Calculated properties

r2SCAN+rVV10 predicts that a hexagonal Zr(10-10)/hexagonal Ti₃Se₄(10-10) junction has a work of separation W_sep of 2.34 J m⁻², a shortest interfacial contact distance of 2.65 Å and a contact potential across the interface of -0.542 eV. r2SCAN+rVV10 gives I-4 ZnGa2S4(100) on C2/c BiVO4(010) a work of separation W_sep of 0.479 J m⁻², a shortest interfacial contact distance of 1.85 Å and an interface dipole Δ of 0.689 eV. r2SCAN+rVV10 gives an orthorhombic SrCO₃(001)/rocksaline MgMoN₂(0001) junction a work of separation W_sep of 1.86 J m⁻², a shortest interfacial contact distance of 2.02 Å and an interface dipole Δ of -3.33 eV. r2SCAN+rVV10 gives an orthorhombic Ti₃B₄(001)/cubic Li₂Te(110) junction, lattice match 2 (remark: this method failed a lab check: work of separation) a work of separation W_sep of 0.922 J m⁻². r2SCAN+rVV10 predicts that Pnma SrCaSi(100) on F-43m ZnTe(110) has a work of separation W_sep of 1.34 J m⁻², a shortest interfacial contact distance of 2.26 Å and an interface dipole Δ of -2.41 eV. r2SCAN+rVV10 gives P-4m2 AlInAs2(100) [zincblende (110)] on Pnnm OsSb2(010) a work of separation W_sep of 1.46 J m⁻², a shortest interfacial contact distance of 2.58 Å and an interface dipole Δ of 0.132 eV. r2SCAN+rVV10 gives a cubic YB₆(111)/hexagonal Ru(0001) junction a work of separation W_sep of 3.48 J m⁻², a shortest interfacial contact distance of 2.13 Å and a contact potential across the interface of -0.790 eV. r2SCAN+rVV10 gives a cubic ZrN(100)/tetragonal Ba₂Nb₅O₉(001) junction a work of separation W_sep of 1.43 J m⁻², a shortest interfacial contact distance of 2.29 Å and a contact potential across the interface of -0.942 eV. r2SCAN+rVV10 predicts that an orthorhombic Fe₃Al₂Si₄(010)/orthorhombic Sb₂Se₃(100) junction (remark: this method failed a lab check: work of separation) has a work of separation W_sep of 1.47 J m⁻². r2SCAN+rVV10 predicts that a fcc Pt(111)/hexagonal TiSe(10-10) junction, lattice match 2 has a work of separation W_sep of 3.42 J m⁻², a shortest interfacial contact distance of 2.40 Å and a contact potential across the interface of 1.89 eV. r2SCAN+rVV10 gives a cubic LiCl(100)/tetragonal GeO₂(100) junction a work of separation W_sep of 0.198 J m⁻², a shortest interfacial contact distance of 2.39 Å and an interface dipole Δ of 0.143 eV. r2SCAN+rVV10 gives Im-3m Nb(111) on P-3c1 Mg4Ta2O9(0001) (remark: this method failed a lab check: work of separation) a work of separation W_sep of 1.56 J m⁻². r2SCAN+rVV10 predicts that a trigonal MgCl₂(0001)/rhombohedral B₆P(0001) junction has a work of separation W_sep of 0.222 J m⁻², a shortest interfacial contact distance of 3.31 Å and an interface dipole Δ of -0.270 eV. r2SCAN+rVV10 predicts that a trigonal BaMg₂Bi₂(0001)/trigonal SnSe₂(0001) junction has a work of separation W_sep of 0.505 J m⁻², a shortest interfacial contact distance of 2.65 Å and an interface dipole Δ of -1.11 eV. r2SCAN+rVV10 gives a hexagonal Zr₅Al₃C(10-10)/cubic CoSi₂(111) junction a work of separation W_sep of 3.11 J m⁻², a shortest interfacial contact distance of 2.32 Å and a contact potential across the interface of -0.654 eV. r2SCAN+rVV10 predicts that a tetragonal BaO₂(110)/wurtz-stannite AgCd₂GaS₄(110) junction has a work of separation W_sep of 0.521 J m⁻², a shortest interfacial contact distance of 2.24 Å and an interface dipole Δ of -2.05 eV. r2SCAN+rVV10 gives I4/mmm Sr2ZnN2(001) on Fm-3m CaS(100), fit 2 a work of separation W_sep of 0.864 J m⁻², a shortest interfacial contact distance of 2.59 Å and an interface dipole Δ of -2.25 eV. r2SCAN+rVV10 predicts that a tetragonal LuPO₄(110)/monoclinic ZrO₂(110) junction has a work of separation W_sep of 1.32 J m⁻², a shortest interfacial contact distance of 2.11 Å and an interface dipole Δ of 0.786 eV. r2SCAN+rVV10 predicts that I4/mmm La2O2Te(101) on Cmc21 Cs2S3(110) has a work of separation W_sep of 0.494 J m⁻², a shortest interfacial contact distance of 2.98 Å and an interface dipole Δ of -0.311 eV. r2SCAN+rVV10 predicts that a 1T'-MoTe₂(001)/ferroelectric orthorhombic HfO₂(110) junction (remark: this method failed a lab check: work of separation) has a work of separation W_sep of 0.501 J m⁻². r2SCAN+rVV10 gives Fddd TiSi2(001) on P-6m2 InSe(0001) (remark: this method failed a lab check: work of separation) a work of separation W_sep of 0.514 J m⁻². r2SCAN+rVV10 predicts that a hexagonal Mg(0001)/cubic BaS(100) junction (remark: this method failed a lab check: work of separation) has a work of separation W_sep of 0.463 J m⁻². r2SCAN+rVV10 predicts that I4/mcm Mo2B(001) on Fm-3m Ir2P(100) has a work of separation W_sep of 6.85 J m⁻², a shortest interfacial contact distance of 2.60 Å and a contact potential across the interface of -0.232 eV. r2SCAN+rVV10 gives an orthorhombic BaCl₂(001)/cubic GaAs(111)B junction a work of separation W_sep of 0.461 J m⁻², a shortest interfacial contact distance of 2.36 Å and an interface dipole Δ of -1.16 eV.